DFT results

Calculations on a •O=Hf2 center near the interface of a-HfO2 with single-layer WSe2 (1.2 Å into the amorphous HfO2 from interface 2, total charge 0, reaction: O-H + H′2 → O-H′ + HH′) with r2SCAN+rVV10 (remark: one path at one site in one model; an end point may not be fully relaxed; more than one step, with one saddle converged; not checked against measurements) yield a ΔETS relative to a lone neutral passivated DB and H2 gas of 1.24 eV.